DFT results

We ran LAK on r2SCAN geometries on an O atom (bonded to 2 In and 2 Zn at 1.90 to 2.25 Å) in amorphous In-Ga-Zn oxide (In:Ga:Zn = 2:1:3) (defect-free, quenched sample 1) (remark: such values missed their lab check; a learned potential made the glass) and found that its C_Q(¹⁷O) is 1.22 MHz.
We ran r²SCAN on a Zn atom (neighbours O at 1.97, 2.03, 2.07 and 2.19 Å; H at 1.86 Å; nearest metal Zn at 2.96 Å; 1.79 Å from the defect) at an O vacancy holding one H (charge +1; as H on metal; the missing O was bonded to 2 In and 2 Zn; nearest metals Zn at 1.8 Å, In at 2.2 Å, Zn at 2.6 Å, In at 3.1 Å and Ga at 3.1 Å) in amorphous oxide with a metal composition of In:Ga:Zn = 3:1:1 (remark: not checked against measurements; a learned potential made the glass; without the cell's charged background, about 0.2 eV higher per unit of positive charge; with the core hole its sign may differ) and found that its initial-state Zn 1s binding energy relative to the average for zinc in the defect-free film is 0.33 eV and its initial-state zinc 1s core-electron binding energy minus that of the same atom without the defect is 0.73 eV.